First-principles data

KICl2 (Pbca, no. 61) | r²SCAN+rVV10 | ρ_calc: 3.11 g cm⁻³ | cohesive energy per atom: 2.53 eV per atom